Nb6Zr2VCr3 (space group Cmmm) by PBEsol => V/N 16.2 Å³/atom
GeTiO4 (space group Pmmm) by HSE06 => V/N 9.8 Å³/atom
Au₂InBi (space group P6̄m2, #187) by PET-OMat-S (machine-learned potential) => V/N 24.9 Å³/atom
TiNb₃Co₄Cu₂ (space group Amm2, #38) by r2SCAN => V/N 13.6 Å³/atom